DFT results

C₁₂H₁₀As₂Te₂ (P1, No. 1) by rVV10 (remark: doubtful: it relaxed to a cell whose proportions differ from the given one's by over 8%) → CBM effective mass 2.11 m0